Simulation summary

| Formula | Space group | System | Theory | Remark | Result |
|---|---|---|---|---|---|
| a Si dangling bond (backed by two O and one Si) with Al in place of the Si near the interface of SiO2 on Si(001) (model 2) | - | 0.9 Å into the amorphous SiO2 from interface 1 | r²SCAN | one site in one model; a metastable level in HSE06; the defect moves or rebonds away from this site; the carrier is trapped on other atoms nearby; the same calculation in HSE06 missed its lab check | thermodynamic charge-state transition energy (0/-1) from the top of the silicon valence band 0.64 eV |
| Fe adatom on Ru(0001) | - | - | r²SCAN+rVV10 | - | nearest-neighbour distance to Ru at the saddle point for the most facile hop 2.37 Å; elevation above the unadsorbed surface's outermost atom at the activated state of the easiest hop 1.88 Å; Bader charge at the saddle point of the lowest-barrier hop 0.41 e; adatom local spin magnetic moment, magnitude, by Hirshfeld analysis at the saddle of the minimum-barrier hop 3.41 μB |
| one F atom on suspended graphene with a hexagonal hexavacancy whose 6 edge carbons are substituted with O | - | - | transition-state theory on RPBE-D3(0) on r²SCAN+rVV10 geometries | not checked against measurements; an electronic state is unsure; rough, by a factor of ten or more; no tunnelling | log_10[k(25 °C)/s⁻¹] for crossing the sheet-penetration barrier from the site where it lands -10.6; log_10[k(400 °C)/s⁻¹] for crossing the sheet-penetration barrier from the site where it lands 2.9 |
| hexagonal La2O3 | P-3m1 | Al on La's site next to a vacancy of O, charge +2, at a 6-fold site of O, 4-fold site of O and a 4-fold site of O, C1 symmetry, local vibrational mode: the 4th highest of 4 | r²SCAN | its lab check passed, but had no case like this | harmonic vibrational frequency 603 1/cm; harmonic wavenumber after ¹⁶O → ¹⁸O isotopic substitution of one oxygen atom 1.82 Å from the defect's aluminum 589 1/cm |
| dissociation of adsorbed N$_2$H$_4$ into adsorbed NH$_2$NH and H on Ir(111) at an EtCp precoverage of 1.9 nm⁻² | - | cell cross-section 1.61 nm^2 | harmonic transition-state theory on r²SCAN+rVV10//rev-vdW-DF2 | the same calculation in rev-vdW-DF2 missed its lab check on clean surfaces' barriers | log10(k$_1$/s⁻¹), forward step, T = 200 °C 5.7; log10(k$_1$/s⁻¹), forward step, T = 300 °C 6.8; log10(k$_1$/s⁻¹), forward step, T = 400 °C 7.5; lg(k$_{rev}$/s⁻¹) at 300 °C, site-normalised, unit coverages 5.7 |
| HfZrO$_4$ | #7 | Cr substituting for Hf, polar orthorhombic phase, Hf and Zr in alternate (001) planes, charge -1, spin 3/2, about C1 symmetry, nucleus: O with 1 Cr at 2.00 Å, 1 Hf at 2.03 Å and 1 Zr at 2.15 Å, 2.0 Å from the atom with the most spin | HSE06 | - | smallest-magnitude principal value of the ¹⁷O hyperfine tensor 0.89 MHz; ¹⁷O A-tensor eigenvalue of intermediate magnitude 2.15 MHz; largest-magnitude principal value of the ¹⁷O hyperfine tensor 5.80 MHz; core-polarisation term of the isotropic ¹⁷O HFCC -0.27 MHz |
| zinc-blende GaAs | F-43m | S on As's site next to a vacancy of Ga, charge 0, spin 1, about Cs symmetry, nucleus: As with 3 Ga at 2.44 to 2.46 Å, with the most spin, mean of 2 alike | DD-PBE0 on HSE06 geometries | the ground state is unsure; the isotropic part lacks core polarization | A$_{iso}$(⁷⁵As) 154 MHz; axial component T of the As-75 hyperfine tensor (A∥ = a$_{iso}$ + 2T) 59.4 MHz |
| reaction Al(CH3)* → Al* + CH3* on Al/Rh-terminated RhAl(110) precovered with 4.0 Cl per nm² | - | cell cross-section 1.01 nm^2 | harmonic transition-state theory on rev-vdW-DF2 | this method missed its lab check on clean surfaces' barriers; the layer rearranges into a higher form than its reference, and a lower one may exist; an adsorbed state may be short-lived; the barrier may be too high, as the path starts above the reactants' lowest state | lg(k$_{rev}$/s⁻¹) at 300 °C, site-normalised, unit coverages 9.8 |
| wurtzite Al0.75Sc0.25N with As on 2.08% of the anion sites | - | stress-free, one quasi-random Al36Sc12N47As cell, uniform polarization reversal through the layered hexagonal structure | r²SCAN+rVV10 | - | cell volume per cation at the saddle point 21.67 Å^3; saddle-point c/a ratio 1.272; calculated E$_g$ (at the transition state) 1.78 eV |
| interfacial Ge dangling bond (Si₂Ge back-bonds) at SiO$_2$ on unstrained Si$_{0.5}$Ge$_{0.5}$(001) | - | 0.5 Å into the Si0.5Ge0.5 from interface 2, total charge +1, reaction: Ge-H + H in a bond of the channel → bare Ge + H2 | r²SCAN | one path at one site in one model; the reactants have a lower arrangement; the same calculation in HSE06 missed its lab check | E$_a$ (forward) 0.92 eV; energy of reaction (final minus initial state) 0.05 eV |
| Ti$_2$CN | #141 | Ca substituting for Ti, ordered alloy | RPBE on r²SCAN geometries | not checked against measurements | solution energy of Ca relative to bulk Ca and bulk Ti 3.55 eV |
| bare Si0.5Ge0.5(100), with buckled dimers (p(2×2)) | - | C atom (in C5MoO5; bonded to O and Mo; one of 5 alike) of reacted Mo(CO)6 (split into C5MoO5 (on Ge and Si) and CO (on Si)), coverage 0.82 per nm² | r²SCAN on r²SCAN+rVV10 geometries | one random arrangement of the alloy; other products may be lower | ground-state Bader charge of C 0.90 e; range (max − min) of C 1s shifts over like atoms in the initial-state approximation 0.16 eV |
| diffusion of Ru along the Σ9 (221)[1$\bar{1}$0] symmetric tilt grain boundary of fcc Rh | - | - | RPBE | the same calculation in r2SCAN missed its lab check; not relaxed in its magnetic state | energy change on segregation from the lowest-energy site in bulk Rh (negative if energetically favourable) -0.04 eV |
| Os-substituted 2H-WSe$_2$ (P63/mmc, 4.17% of W replaced, N_Os = 6.7×10²⁰ cm⁻³) | - | bulk layered crystal, periodic neutral dopants, undoped r2SCAN+rVV10 lattice, site symmetry mm2, no SOC | r²SCAN on r²SCAN+rVV10 geometries | not checked against measurements | energy of the electron valley a fraction 0.25 from K toward H, referenced to the CBM, undoped host 0.255 eV; Δ energy of the conduction valley 0.25 of the way from K to H above the CBM, doped vs. undoped 0.032 eV; energy depth of the K valence valley under the valence band edge, undoped host 0.225 eV; change on doping of the energy by which the K valence valley sits below E$_V$ -0.035 eV |
| the gas-phase oxidative addition IrCl3 + SiH2Cl2 → IrH(SiHCl2)Cl3 | - | - | ωB97M-V//ωB97X-D3(BJ) | this method missed its lab check on activation energies; strong spin-orbit coupling is left out | H(TS) − H(separated reactants) at 298 K for triplet step 2 of 2 -62.9 kJ mol⁻¹ |
| polar orthorhombic (Pca21) Hf$_{0.5}$Zr$_{0.5}$O$_2$ with Mg on 6.25% of the cation sites and compensating vacancies on 3.12% of the O sites | - | (111) epitaxial film, biaxial strain of +2%, alloy modelled by one Hf$_{15}$Zr$_{15}$Mg$_2$O$_{62}$ SQS, spatially uniform switching via a tetragonal structure | LDA | not checked against measurements; the tetragonal structure is distorted | energy barrier to polarisation reversal, ΔE$_b$ 17.8 meV per formula unit; relative energy of the reversed state (initial state = 0, dopants not redistributed) -2.0 meV per formula unit; spontaneous polarization P$_s$ (half the switched charge along c) 43.5 μC cm⁻² |
| amorphous-phase InGaZnO$_4$ | - | O atom (bonded to 2 In and 1 Ga; 2.87 Å from the defect) at an O vacancy with one H 2.3 Å away (charge -1; as H on metal; the missing O was bonded to 1 In and 2 Ga; the metals nearest to the vacant site are Ga at 1.5 Å, Zn at 1.6 Å, Zn at 2.3 Å, Ga at 2.5 Å and Ga at 3.0 Å) | r²SCAN | such values missed their lab check; a learned potential made the glass; metals trap two of the electrons, and in HSE06 such forms are almost never as stable as charge +1 | nuclear quadrupole coupling constant C_Q of ¹⁷O 5.70 MHz; quadrupolar asymmetry 0.58 |
| Pca2_1 ZrO$_2$ (011) slab in vacuum (6 cation layers) | - | P along c, adsorption of 1 OH⁻ on the P+ surface and 1 H⁺ on the P− surface per 38 Å² | one-shot HSE06 on r²SCAN+rVV10 orbitals and geometries | not checked against measurements; the bare film is only metastable | formation energy per pair of surface charges from the clean film and H$_2$O (negative when energetically favoured) -2.807 eV |
| zinc-blende BN | - | C substituting for N, net magnetization 1 μB (q = 0), 0 μB (q = -1) | r²SCAN | such values missed their lab check | ħω_eff, charge state q = 0, along the 0/-1 configuration coordinate 95 meV; structural relaxation energy of the q = -1 state from the atomic positions of the q = 0 state 0.65 eV; Huang-Rhys parameter for charge state -1, from the relaxed geometry of charge state 0 4.6; ħω_eff, charge state q = -1, along the 0/-1 configuration coordinate 138 meV; emission FWHM at 0 K for electron capture in charge state 0 0.77 eV |
| DMATMS/Ag(111) adsorption system with a bare substrate surface | - | molecular adsorbate, areal density 0.87 nm⁻² | r²SCAN+rVV10 | - | substrate deformation energy E$_{def}$,sub 0.05 eV; adsorbate preparation energy 0.10 eV; interaction energy of adsorbate and substrate frozen in their adsorbed geometries -1.02 eV; nonlocal correlation contribution to the adsorption energy (dispersion) -0.57 eV |
| MoO$_2$* dissociation to MoO* + O* on C/Mo(110) with 7.1 C atoms/nm² | - | cell cross-section 1.12 nm^2 | harmonic transition-state theory on optB88-vdW//rev-vdW-DF2 | the same calculation in rev-vdW-DF2 missed its lab check on clean surfaces' barriers; the surface itself rearranges; the layer has a lower arrangement that the search missed; the search may have missed a lower arrangement of the layer; may include a further rebuilding of the surface | log10(k$_1$/s⁻¹), forward step, T = 200 °C -1.0; log10(k$_1$/s⁻¹), forward step, T = 300 °C 1.5; log10(k$_1$/s⁻¹), forward step, T = 400 °C 3.2 |
| amorphous In-Zn oxide (In:Zn = 5:1) | - | In atom (bonded to 6 O at 2.12 to 2.36 Å), defect-free, quenched sample 3 | r²SCAN with semicore states | such values missed their lab check, which had only other elements; a learned potential made the glass; the sign means little, as η is near 1 | QCC C_Q for In-115 105 MHz |
| aqueous [Ru(C2H3N3)2(OH)(H2O)3]²⁺ | - | octahedral, doublet, ligand bound by 2 ring N, protonated at ring N ×2; ligand, in any protonation state: 1,2,4-triazole | B3LYP-D4/C-PCM with no outer waters | - | shortest bond length from Ru to the ligand's ring N 2.019 Å; longest bond length from Ru to the ligand's ring N 2.031 Å; d(Ru–OH) 1.922 Å; shortest Ru–O(aqua) bond length 2.115 Å; d$_{max}$(Ru–OH2) 2.146 Å |
| m-HfO$_2$ | - | Hg substituting for Hf, charge -3, spin 1/2, about C1 symmetry, nucleus: O with 3 Hf at 2.03 to 2.15 Å, 2.55 Å from the atom with the most spin | r²SCAN on HSE06 geometries | this charge is never the stable one; in a test radical the isotropic part was over 25% off the all-electron value | isotropic hyperfine parameter a for ¹⁷O -65.1 MHz; axial component of the ¹⁷O hyperfine tensor, (A∥ − A$_{iso}$)/2 -4.86 MHz |
| gaseous V(NH2)3 | - | name: triamidovanadium | G0W0@ωB97X-D3(BJ)//ωB97X-D3(BJ) | not checked against measurements | E$_B$ of occupied level 1 (numbered from the HOMO, degenerate levels grouped) 7.9 eV; E$_B$ of occupied level 2 (numbered from the HOMO, degenerate levels grouped) 8.0 eV; E$_B$ of occupied level 3 (numbered from the HOMO, degenerate levels grouped) 9.0 eV; E$_B$ of occupied level 4 (numbered from the HOMO, degenerate levels grouped) 9.1 eV; E$_B$ of occupied level 5 (numbered from the HOMO, degenerate levels grouped) 9.4 eV; E$_B$ of occupied level 6 (numbered from the HOMO, degenerate levels grouped) 9.7 eV |
| Ta | #136 | B trapped at a vacancy, most stable of the nonequivalent Ta vacancy sites, B neighboring 10 Ta | RPBE on rescaled r²SCAN geometries | not checked against measurements | binding energy E$_b$ between the vacancy and the B interstitial (zero-point vibrations omitted, positive if binding is favourable) 1.59 eV; E$_b$(B–vacancy) for interstitial B (positive = bound, incl. r²SCAN ZPE) 1.65 eV |
| perovskite BaTiO3 with 1 Mg for Ti and 1 W for Ti in 8 formula units | - | lowest arrangement found, stress-free, space group Cm, pseudocubic axes a ≤ b ≤ c | LDA | the same calculation in r2SCAN+rVV10 missed its lab check; the cell is polar, so this may be a frozen ferroelectric's response | ω$_{soft}$ (E ∥ a) 95 1/cm; soft-mode frequency ω$_s$ in the b direction 95 1/cm; soft-mode frequency along the c axis 142 1/cm; soft-mode fraction of the ionic dielectric constant along a 0.20; proportion of the ionic dielectric response along b arising from the soft phonon 0.20; soft-mode fraction of the ionic dielectric constant along c 0.16 |
| amorphous mixed oxide of indium, gallium and zinc in the atomic proportions 2:1:3 | - | Zn atom (bonded to 4 O; 2.93 Å from the defect) at interstitial H (charge +1; as a hydroxyl; nearest metals In at 2.4 Å, Zn at 2.4 Å, Zn at 2.5 Å, Zn at 2.6 Å and Zn at 2.7 Å) | r²SCAN | not checked against measurements; a learned potential made the glass; without the cell's charged background, about 0.2 eV higher per unit of positive charge; with the core hole its sign may differ | initial-state Zn 1s core-level binding energy shift relative to the Zn average in the defect-free film 0.40 eV; initial-state Zn 1s core-level binding energy shift relative to the same atom in the defect-free structure -0.03 eV |
| amorphous In-Zn-O with In:Zn = 1:2 | - | O atom (bonded to 1 In and 3 Zn; 3.77 Å from the defect) at an O vacancy holding one H (charge -1; as H on metal; the missing O was bonded to 2 In and 2 Zn; nearest metals Zn at 1.9 Å, In at 1.9 Å, Zn at 2.4 Å, In at 2.6 Å and Zn at 3.0 Å) | LAK on r²SCAN geometries | such values missed their lab check; a learned potential made the glass; it may ionize in a larger cell; metals trap two of the electrons, and in HSE06 such forms are almost never as stable as charge +1 | nuclear quadrupole coupling constant C_Q of ¹⁷O -2.30 MHz |
| gaseous MeOCH2CH2OMe | - | name: 1,2-dimethoxyethane | binary-encounter-Bethe (BEB) theory on G0W0 levels//ωB97X-D3(BJ) | not checked against measurements | Maxwellian-averaged ionization rate coefficient at an electron temperature of 2 eV 2.3e-16 m³/s; Maxwellian-averaged ionization rate coefficient at an electron temperature of 3 eV 2.1e-15 m³/s; Maxwellian-averaged ionization rate coefficient at an electron temperature of 5 eV 1.6e-14 m³/s; Maxwellian-averaged ionization rate coefficient at an electron temperature of 10 eV 9.2e-14 m³/s |
| amorphous In-Ga-O with In:Ga = 1:5 | - | O atom (bonded to 2 In and 1 Ga; 2.74 Å from the defect) at interstitial H (charge +1; as a hydroxyl; nearest metals Ga at 2.4 Å, Ga at 2.5 Å, Ga at 2.7 Å, Ga at 2.7 Å and In at 3.5 Å) | HSE06 on r²SCAN geometries | such values missed their lab check; a learned potential made the glass; includes a lasting rearrangement of the glass | nuclear quadrupole coupling constant C_Q of ¹⁷O 5.65 MHz |
| wurtzite Zn$_{0.67}$Mg$_{0.33}$O(0001) film sandwiched between N-terminated VN(111) electrodes under short-circuit conditions | - | abrupt single-domain model, film of 8 cation layers, zigzag-chain ordering of the minority cation, NaCl-type VN coherently strained to the film, at the interface where P points from the electrode into the film | r²SCAN+rVV10 | not checked against measurements; an electrode reconstructed | areal density of O(film)–V(electrode) contacts 7.3 per nm²; minimum distance between O in the film and V in the electrode 1.90 Å; average O(film)–V(electrode) contact distance 1.92 Å; areal density of Zn(film)–V(electrode) contacts 14.7 per nm²; minimum distance between Zn in the film and V in the electrode 2.93 Å; average Zn(film)–V(electrode) contact distance 3.13 Å |